Computed values

According to PBEsol, the band of the antisymmetric deformation of CH3 bonded to Si (6 modes per cell) at the reacting site before the step O-SiMe3* + GaMe3 → O-GaMe2* + SiMe4 (earlier: SiMe3(NMe2) binds at O-H and loses NMe2 as HNMe2) on α-cristobalite SiO2(101) with 4.9 single silanols per nm² (1.6 nm² cell) (remark: not checked against measurements; rough, from few k-points) has an infrared intensity (per cell, summed over both in-plane directions) of 6.4 km/mol. At the rev-vdW-DF2 with spin-orbit coupling level, a 6-layer stack of WS2 in AbA BcB AbA CaC BcB CaC stacking (sites lettered from the bottom, anions in capitals) (remark: not checked against measurements) shows a share of the valence band maximum on layer 6 from the bottom of 0.00 %, a conduction band minimum relative to the vacuum above (at 0.53 of the way from Γ to K) of -4.404 eV, a share of the conduction band minimum on layer 1 from the bottom of 1 %, a share of the conduction band minimum on layer 2 from the bottom of 3 %, a share of the conduction band minimum on layer 3 from the bottom of 10 % and a share of the conduction band minimum on layer 4 from the bottom of 28 %. According to TASK, near-interface C_Si–H complex in the SiO2/4H-SiC(11-20) system (2.3 Å into the 4H-SiC from interface 1) (remark: one site in one model; its depth differs with its charge; the same calculation in HSE06 missed its lab check) has a transition level above valence band of 4H-SiC (+1/0) of 1.00 eV. According to RPBE on rescaled r2SCAN geometries, an unsupported (100) film with a thickness of 2.29 nm, made of ZrN in No. 225 (10 atomic layers, 300 K, current along [011]) (remark: not checked against measurements) has a ballistic conductance per width (Fermi level shifted by -0.2 eV) of 28.3 G₀/nm, a ballistic conductance per width (Fermi level shifted by -0.1 eV) of 29.2 G₀/nm, a ballistic conductance per width (Fermi level shifted by +0.1 eV) of 31.2 G₀/nm and a ballistic conductance per width (Fermi level shifted by +0.2 eV) of 31.8 G₀/nm. At the r2SCAN on HSE06 geometries level, Co(Ge) in rutile GeO2 (charge 0, spin 1/2, about D2h symmetry, nucleus: Co with 6 O at 1.87 Å, part of the defect and with the most spin) shows a net spin on the atom (in its Voronoi cell) of 0.801 electrons. According to ωB97M-V/SMD//B3LYP-D4, the aqueous-phase reaction Si(OH)3-Si(GeH3)3 + H2O (Si–Si cleavage, SiGe cluster model) (3 further explicit waters, in pure water, direct path with no adduct) (remark: this method missed its lab check; the change with temperature is unreliable) has a Gibbs energy barrier at 80 °C (largest rise from the reactants or any minimum reached first) of 93.4 kJ/mol, a log10 of the Eyring rate per bond in s⁻¹ (80 °C, in pure water) of -0.9, a Gibbs energy barrier at 160 °C (largest rise from the reactants or any minimum reached first) of 107.9 kJ/mol and a log10 of the Eyring rate per bond in s⁻¹ (160 °C, in pure water) of -0.1. At the DD-r2SCAN level, Y(C) in cubic diamond (C) (net spin 1 μB at charge 0 and 0 μB at charge -1) shows a transition level above valence band (0/-1) of 2.50 eV and a transition level below conduction band (0/-1) of 3.08 eV. At the LDA level, Ba-substituted Pbca HfO2 (antipolar orthorhombic), Ba/(all cations) = 6.25%, compensating O vacancy site fraction = 3.12% (clamped to the polar phase's (001) plane at +2% biaxial strain, in its own lowest orientation, one quasi-random Hf30Ba2O62 cell) (remark: not checked against measurements) shows a calculated band gap (counting any defect levels) of 4.00 eV. According to r2SCAN+rVV10//rev-vdW-DF2, the reaction IrCl* → Ir* + Cl* on Al/Ir-terminated IrAl(110) precovered with 6.8 Al(CH3) per nm² (1.02 nm² cell) (remark: the same calculation in rev-vdW-DF2 missed its lab check on clean surfaces' barriers; only an estimate, as no saddle converged) has an activation barrier from the adsorbed reactant of 2.24 eV and an energy of the transition state less that on the clean surface, both relative to the gas of -0.32 eV. According to rev-vdW-DF2, C6H6* → CHCHCHCHCHCH* on Ir(100) has a C-C distance in the transition state (breaking bond) of 2.09 Å, a magnitude of the transition state's imaginary frequency (rigid slab) of 414 cm-1, a net Bader charge on the adsorbate in the transition state of -0.30 e and a zero-point correction to the forward barrier of -0.08 eV. According to r2SCAN+rVV10, a Cl atom (in a molecule with no bond to the surface; bonded to 3 F) of intact adsorbed ClF3 on non-crystalline InGaZnO4 carrying 6.9 OH per nm² of surface (coverage 0.86 per nm²) (remark: one small patch, and a learned potential made the glass; the surface is metastable, as it has a lower form; at best metastable, as a reacted form is lower) has a shortest bond length Cl-F of 1.69 Å, a longest bond length Cl-F of 1.88 Å and a height above the adsorbate-free surface's top heavy atom of 0.3 Å. At the r2SCAN level, an O atom (bonded to 1 In and 3 Ga; 2.72 Å from the defect) at an O vacancy holding two H (charge 0; as two H on metals; the missing O was bonded to 2 In and 1 Ga; nearest metals Ga at 1.9 Å, Ga at 2.7 Å, In at 2.9 Å, Ga at 3.2 Å and In at 3.3 Å) in In-Ga-O in the amorphous phase (In:Ga at. ratio 1:2) (remark: such values missed their lab check; a learned potential made the glass) shows a quadrupole coupling C_Q of ¹⁷O of 2.84 MHz and a field-gradient asymmetry η of 0.56. At the PBEsol level, Re_4 cluster on hydroxylated α-Al2O3(0001) with 15.3 bridging OH groups per nm² (lowest form found, unreacted with the surface) (remark: the same calculation in r2SCAN+rVV10 missed its lab check; may include a change of the surface itself) shows an energy to detach one atom as an isolated adatom of 5.61 eV. According to BEEF-vdW on rev-vdW-DF2 geometries, an ordered monolayer of the phosphonic acid C12H11O3P (R-PO(OH)2 → RPO3H* + H*, R = biphenyl-4-yl, H* on a surface anion) on bare wurtzite ZnO(10-10) (2.39 molecules per nm², 2 per cell) (remark: this kind of calculation missed its lab check; such changes were mostly too negative; protons moved, so the layer isn't quite the equation's product) has a change in work function on coating (the step in the vacuum level, with no band bending) of 0.02 eV. According to r2SCAN, the 28 In atoms in amorphous In-Ga-Zn-O (In:Ga:Zn = 2:1:2) (defect-free, quenched sample 7) (remark: such values missed their lab check, which had only other elements; a learned potential made the glass) has a mean size of the quadrupole coupling C_Q of ¹¹⁵In (over all) of 210 MHz, a mean size of the quadrupole coupling C_Q of ¹¹⁵In (over the 3 bonded to 4 O) of 243 MHz, a mean size of the quadrupole coupling C_Q of ¹¹⁵In (over the 9 bonded to 5 O) of 229 MHz and a mean size of the quadrupole coupling C_Q of ¹¹⁵In (over the 16 bonded to 6 O) of 194 MHz. At the rev-vdW-DF2 level, interstitial nitrogen just below the Si/Ti-terminated (210) surface of TiSi (axes b < c < a, the most weakly bound atom of an adsorbed layer of 10.3 N atoms/nm² (10 per cell), with the others left on the surface, most stable site 2.15 to 4.3 Å deep) (remark: the layer reconstructs the surface, and other reconstructions may be lower) shows a vibrational frequency of N in the fixed host (lowest of three modes) of 336 cm⁻¹, a vibrational frequency of N in the fixed host (middle of three modes) of 460 cm⁻¹ and a vibrational frequency of N in the fixed host (highest of three modes) of 623 cm⁻¹.